Simulation summary

- non-crystalline InGaZnO₄ formed by cooling at 3 kelvin per picosecond, Zn atom (bonded to 4 O; 3.98 Å from the defect) at interstitial H (charge -1; as a hydroxyl; nearest metals Ga at 2.4 Å, Ga at 2.5 Å, Zn at 2.5 Å, Ga at 2.8 Å and In at 2.8 Å): HSE06 on r2SCAN geometries (remark: such values missed their lab check; a learned potential made the glass; the structure isn't a minimum in HSE06; metals trap two of the electrons, and in HSE06 such forms are almost never as stable as charge +1; includes a lasting rearrangement of the glass) ⁶⁷Zn C_Q -28.1 MHz
- amorphous In-Ga-Zn-O (In:Ga:Zn = 1:2:1), Zn atom (bonded to 4 O; to 5 O without the defect; 2.43 Å from the defect) at interstitial H (charge +1; as a hydroxyl; nearest metals Zn at 2.4 Å, In at 2.6 Å, In at 2.6 Å, Ga at 2.9 Å and Ga at 3.0 Å): r²SCAN (remark: such values missed their lab check; a learned potential made the glass) ⁶⁷Zn C_Q 36.1 MHz, η_Q 0.52
- amorphous In-Ga-Zn-O (In:Ga:Zn = 1:1:4), Zn atom (bonded to 4 O; 2.79 Å from the defect) at interstitial H (charge -1; as H on metal; nearest metals Zn at 1.6 Å, Zn at 1.9 Å, Zn at 2.6 Å, Zn at 2.8 Å and Zn at 2.9 Å): r²SCAN (remark: such values missed their lab check; a learned potential made the glass; usually not the lowest form at this charge; includes a lasting rearrangement of the glass; the sign means little, as η is near 1) ⁶⁷Zn C_Q -13.7 MHz, η_Q 0.93
- amorphous InZnO_x (In/Zn = 1/3), Zn atom (bonded to 4 O; 2.63 Å from the defect) at interstitial H (charge +1; as a hydroxyl; nearest metals Zn at 2.3 Å, Zn at 2.4 Å, Zn at 2.4 Å, Zn at 2.6 Å and Zn at 2.6 Å): LAK on r2SCAN geometries (remark: such values missed their lab check; a learned potential made the glass) ⁶⁷Zn C_Q 10.9 MHz
- amorphous In-Ga-Zn-O (In:Ga:Zn = 1:3:6), Zn atom (bonded to 4 O; 2.89 Å from the defect) at interstitial H (charge -1; as a hydroxyl; nearest metals Zn at 2.4 Å, Zn at 2.7 Å, In at 2.7 Å, In at 2.7 Å and In at 2.8 Å): r²SCAN (remark: such values missed their lab check; a learned potential made the glass; metals trap two of the electrons, and in HSE06 such forms are almost never as stable as charge +1; includes a lasting rearrangement of the glass) ⁶⁷Zn C_Q 33.7 MHz, η_Q 0.41